Simulation summary

Q: What does AM05 give for AuSnSb (F$\bar{4}$3m)?
A: The volume is 25.4 Å³/atom.

Q: What does WC give for HfAgCu (P4/mmm)?
A: The volume is 16.2 Å³/atom.

Task: estimate the MACE-MPA-0 (machine-learned potential) result for Sc$_{4}$CP$_{2}$ (Pbam).
Answer: volume 17.7 Å³/atom

Task: estimate the HISS+SOC result for Ti$_{3}$TaNb$_{2}$GeSi$_{2}$ (Amm2).
Answer: volume 15.7 Å³/atom

Q: What does PBEsol give for Ti$_{3}$VN$_{4}$ (Pm$\bar{3}$m)?
A: The volume is 9.1 Å³/atom.

Q: What does MACE-MPA-0 (machine-learned potential) give for Ag$_{2}$InGaGeO$_{6}$ (C2)?
A: The volume is 14.4 Å³/atom.

Q: What does r2SCAN give for LaScGa$_{2}$ (Fm$\bar{3}$m)?
A: The volume is 22.8 Å³/atom.

Task: estimate the PBEsol result for Cu$_{2}$GeSe$_{2}$Te (Imm2).
Answer: volume 22.7 Å³/atom

Task: estimate the PET-OMAD-S (machine-learned potential) result for Pt$_{8}$Ag (I4/mmm).
Answer: volume 15.3 Å³/atom

Task: estimate the PET-OMat-S (machine-learned potential) result for Al5Ga3P2Sb6 (Pm).
Answer: volume 27.8 Å³/atom

Task: estimate the PET-OMat-S (machine-learned potential) result for Zn2In3 (P4/mbm).
Answer: volume 23.0 Å³/atom

Q: What does N12 give for TiNbPd$_{14}$ (Cmmm)?
A: The volume is 14.9 Å³/atom.

Q: What does rigid-ion Morse (force field) give for Mg$_{2}$ZnO$_{3}$ (Ama2)?
A: The volume is 14.8 Å³/atom.

Task: estimate the r2SCAN result for RbCl2F (Cm).
Answer: volume 31.4 Å³/atom

Task: estimate the MS-PBEl result for ordered Zr$_{0.5}$Ti$_{0.5}$Pd (P4/mmm).
Answer: volume 17.0 Å³/atom

Q: What does r2SCAN give for ordered HgSe$_{0.25}$S$_{0.75}$ (Cm)?
A: The volume is 26.9 Å³/atom.